{"compound": "the gas-phase reaction SnMe3(nBu) → SnHMe3 + C4H8", "system": "C4H8: 1-butene", "method": "transition-state theory on ωB97M(2)//PBE0-D3(BJ)", "remark": "not checked against measurements", "log10[k∞(200 °C)/s⁻¹]": -22.3, "log10[k∞(300 °C)/s⁻¹]": -16.0, "log10[k∞(400 °C)/s⁻¹]": -11.6}